## trigonal Mo1 N2 Ti1 (space group No. 164), under biaxial strain of +1.5% in the (0001) plane
DFT (PBEsol) results
V/N: 9.8 Å³/atom

## InCu3O2 (space group R-3m), at 2.5 GPa
PET-OMAD-S (machine-learned potential) results
V/N: 14.7 Å³/atom

## Mg3CdZn4O8 (space group Pm)
HSE06@PBE results
calculated minimum direct energy gap: 2.837 eV

## hexagonal GST-225, lattice fixed to that of Ge2Bi2Te5
r²SCAN+rVV10 results
mean nearest-neighbour distance: 3.001 Å
mean distance between the antimony site and the 6 closest atoms: 3.104 Å

## rhombohedral bismuth(III) telluride (Bi2Te3) (space group No. 166), under biaxial strain of -1.6% in the (0001) plane
HSE06@PBE results
calculated band gap: 0.62 eV
measured: unstrained Bi2Te3 (trigonal, R-3m): band gap = 0.13 eV

## cubic Au1 Ir1 (space group No. 221)
BLYP results
remark: doubtful
V/N: 17.1 Å³/atom

## monoclinic ordered Mg0.75Hg0.25O (space group No. 10)
HSE06 hybrid DFT results
calculated minimum direct energy gap: 1.380 eV

## trigonal C1 Mo1 N2 Ti2 (space group No. 164)
MACE-MPA-0 (machine-learned potential) results
lowest zone-center optical phonon frequency (negative if imaginary): -179.9 cm⁻¹